Simulation summary

Q: What does LDA give for HfO2 (polar orthorhombic Pca2₁) doped with Sr on 3.12% of the cation sublattice and charge-balanced by vacancies on 1.56% of O sites (+2% biaxial strain relative to the polar phase's (111) plane, lowest-energy orientation for this phase, one Hf31SrO63 SQS cell) (remark: not checked against measurements)?
A: The relative energy with respect to the ferroelectric Pca2_1 film is 0.0 meV per formula unit.

Task: estimate the GGA-PBEsol result for Ti-doped polar orthorhombic HfO2 (Pca2₁) with Ti on 6.25% of cation sites (-1% biaxial strain relative to the polar phase's (001) plane, lowest-energy orientation for this phase, one Hf30Ti2O64 SQS cell) (remark: not checked against measurements).
Answer: relative energy with respect to the ferroelectric Pca2_1 film 0.0 meV per formula unit

Q: What does GGA-PBEsol give for monoclinic (P21/c) HfO2 with Ca on 3.12% of the cation sites and compensating vacancies on 1.56% of the O sites (clamped to the polar phase's (111) plane at 0% biaxial strain, in its own lowest orientation, one quasi-random Hf31CaO63 cell) (remark: not checked against measurements; the monoclinic phase is strongly distorted)?
A: The relative energy with respect to the ferroelectric Pca2_1 film is 37.8 meV per formula unit.

Task: estimate the HSE06 on r2SCAN+rVV10 geometries result for antipolar orthorhombic (Pbca) ZrO2 with Ba on 3.12% of the cation sites and compensating vacancies on 1.56% of the O sites (clamped to the polar phase's (001) plane at -2% biaxial strain, in its own lowest orientation, one quasi-random Zr31BaO63 cell) (remark: not checked against measurements).
Answer: relative energy with respect to the ferroelectric Pca2_1 film -35.5 meV per formula unit

Task: estimate the HSE06 on r2SCAN+rVV10 geometries result for t-phase HfO2 (space group P42/nmc) (in-plane lattice fixed to the polar phase's (111) plane at +1% biaxial strain, most stable orientation of this phase) (remark: the same calculation in r2SCAN+rVV10 missed its lab check).
Answer: relative energy with respect to the ferroelectric Pca2_1 film 76.3 meV per formula unit

Task: estimate the HSE06 on r2SCAN+rVV10 geometries result for antipolar orthorhombic (Pbca) Hf0.5Zr0.5O2 with La on 6.25% of the cation sites and compensating vacancies on 1.56% of the O sites (clamped to the polar phase's (111) plane at -1% biaxial strain, in its own lowest orientation, one quasi-random Hf15Zr15La2O63 cell) (remark: not checked against measurements).
Answer: relative energy with respect to the ferroelectric Pca2_1 film -2.2 meV per formula unit

Q: What does HSE06 on r2SCAN+rVV10 geometries give for ZrO2 in the monoclinic P21/c phase (in-plane lattice fixed to the polar phase's (001) plane at -2% biaxial strain, most stable orientation of this phase) (remark: not checked against measurements)?
A: The relative energy with respect to the ferroelectric Pca2_1 film is -49.4 meV per formula unit.

Q: What does GGA-PBEsol give for Ca-doped tetragonal (P42/nmc) ZrO2 with Ca on 3.12% of cation sites and compensating vacancies on 1.56% of O sites (-2% biaxial strain relative to the polar phase's (001) plane, lowest-energy orientation for this phase, one Zr31CaO63 SQS cell) (remark: the same calculation in r2SCAN+rVV10 missed its lab check)?
A: The relative energy with respect to the ferroelectric Pca2_1 film is 4.0 meV per formula unit.

Task: estimate the r²SCAN result for vacancy-compensated Y-doped ZrO2 in the antipolar Pbca structure, 6.25% Y on cation sites, 1.56% V_O on O sites (+2% biaxial strain relative to the polar phase's (111) plane, lowest-energy orientation for this phase, one Zr30Y2O63 SQS cell) (remark: not checked against measurements).
Answer: relative energy with respect to the ferroelectric Pca2_1 film 1.0 meV per formula unit

Task: estimate the r2SCAN+rVV10 result for antipolar orthorhombic (Pbca) Hf0.5Zr0.5O2 with Ti on 6.25% of the cation sites (clamped to the polar phase's (001) plane at +2% biaxial strain, in its own lowest orientation, one quasi-random Hf15Zr15Ti2O64 cell) (remark: not checked against measurements).
Answer: relative energy with respect to the ferroelectric Pca2_1 film -13.7 meV per formula unit

Task: estimate the HSE06 on r2SCAN+rVV10 geometries result for t-phase ZrO2 (space group P42/nmc) with 6.25 cation% Ce (+1% biaxial strain relative to the polar phase's (001) plane, lowest-energy orientation for this phase, one Zr30Ce2O64 SQS cell) (remark: the same calculation in r2SCAN+rVV10 missed its lab check).
Answer: relative energy with respect to the ferroelectric Pca2_1 film 32.2 meV per formula unit

Q: What does r2SCAN+rVV10 give for Hf0.5Zr0.5O2 (polar orthorhombic Pca2₁) doped with Ga on 6.25% of the cation sublattice and charge-balanced by vacancies on 1.56% of O sites (-1% biaxial strain relative to the polar phase's (001) plane, lowest-energy orientation for this phase, one Hf15Zr15Ga2O63 SQS cell) (remark: not checked against measurements)?
A: The relative energy with respect to the ferroelectric Pca2_1 film is 0.0 meV per formula unit.

Task: estimate the r²SCAN result for vacancy-compensated Sc-doped Hf0.5Zr0.5O2 in the antipolar Pbca structure, 6.25% Sc on cation sites, 1.56% V_O on O sites (+1% biaxial strain relative to the polar phase's (001) plane, lowest-energy orientation for this phase, one Hf15Zr15Sc2O63 SQS cell) (remark: not checked against measurements).
Answer: relative energy with respect to the ferroelectric Pca2_1 film -13.2 meV per formula unit

Task: estimate the r²SCAN result for P21/c Hf0.5Zr0.5O2 with 6.25% of the cations replaced by Ge (-2% biaxial strain relative to the polar phase's (001) plane, lowest-energy orientation for this phase, one Hf15Zr15Ge2O64 SQS cell) (remark: not checked against measurements).
Answer: relative energy with respect to the ferroelectric Pca2_1 film -44.6 meV per formula unit

Q: What does GGA-PBEsol give for monoclinic P21/c ZrO2 with 3.12% cation-site Mg doping and 1.56% of O sites vacant for charge compensation (-1% biaxial strain relative to the polar phase's (001) plane, lowest-energy orientation for this phase, one Zr31MgO63 SQS cell) (remark: not checked against measurements)?
A: The relative energy with respect to the ferroelectric Pca2_1 film is -40.9 meV per formula unit.

Q: What does HSE06 on r2SCAN+rVV10 geometries give for monoclinic (P21/c) ZrO2 with Al on 6.25% of the cation sites and compensating vacancies on 1.56% of the O sites (clamped to the polar phase's (001) plane at 0% biaxial strain, in its own lowest orientation, one quasi-random Zr30Al2O63 cell) (remark: not checked against measurements)?
A: The relative energy with respect to the ferroelectric Pca2_1 film is -43.5 meV per formula unit.